ScTiNiSi2 (C2/m) | r2SCAN meta-GGA | L* (CIELAB colour): 76 | CIE a*: -1 | b* (CIELAB color): 5 | chroma in the CIE L*a*b* colour space: 5